Crystal & Space group & System & measured & Functional & Result \\
\hline
diamond cubic elemental lead & - & - & Pb (Fm-3m): Poisson's ratio = 0.42 (296 K, sand cast), longitudinal speed of sound = 1960 m/s (bulk material), transverse speed of sound = 700 m/s (rolled); Pb (fcc, Fm-3m): Debye temperature = 105 K & DFT (PBEsol) & C44 13.40 GPa; Poisson's ratio (Voigt–Reuss–Hill average) 0.369; longitudinal acoustic velocity (polycrystalline average) 2.257 km/s; transverse elastic wave velocity in the polycrystal 1.030 km/s; Debye temperature from elastic constants 100.1 K \\
PbCl2 & - & sheet, +1% uniaxial strain along a shortest lattice vector, other dimensions held & - & DFT (PBEsol) & strain energy 0.164 meV per atom; uniaxial stress (tension positive) 0.102 N/m \\
GeSiC$_{2}$ & P-4m2 & biaxially strained by -0.75% in the (001) plane & - & GW (G₀W₀@LDA) & theoretical energy gap 2.31 eV \\
magnesium metavanadate (MgV$_{2}$O$_{6}$) & C2/m & [100] axis strained uniaxially by -1.6% & - & DFT (PBEsol) & theoretical lowest direct bandgap 2.723 eV \\